Computed values

| Compound | Case | Theory | Remark | Result |
|---|---|---|---|---|
| hydroxylated m-ZrO2(-111), bridging OH coverage 4.5 nm⁻² | reaction C4H12NOSi* + H2O → C4H13NOSi + OH* at a full inhibitor layer of bis(dimethylamino)dimethylsilane (bound by SiMe2(NMe2)2 + H* → SiC4H12N* + C2H7N; 2.3 per nm²), lateral cell area 1.33 nm², under 10 Pa of gas | transition-state theory on HSE06-D3(BJ)//r2SCAN+rVV10 | r2SCAN+rVV10 missed its lab check on layers' densities and losses; a higher saddle may lie on the way | Arrhenius activation energy of the reaction from the adsorbed state (250 °C) 1.48 eV; log10 of the rate constant of the reaction from the adsorbed state in s⁻¹ (250 °C) -1.6; log10 of the reverse rate constant in s⁻¹ (250 °C) 3.1; log10 of the reaction probability per collision (250 °C) -10.2 |
| bare TiN(100) | reaction [C6H6N]* + Ru(C6H6)(chd) → [C6H6N]Ru(C6H6)* + chd (Ru(C6H6)(chd) = (benzene)(1,3-cyclohexadiene)ruthenium) at a full inhibitor layer of aniline (bound by aniline → C6H6N* + ½ H2; 4.5 per nm²), 1.78 nm² cell, gas at 10 Pa | transition-state theory on rev-vdW-DF2//r2SCAN+rVV10 | not checked against measurements; from a constrained structure, not a true saddle; with estimated vibrations | Arrhenius activation energy of the reaction from the adsorbed state (250 °C) 5.56 eV; log10 of the rate constant of the reaction from the adsorbed state in s⁻¹ (250 °C) -40.6; log10 of the reaction probability per collision (250 °C) -54.8 |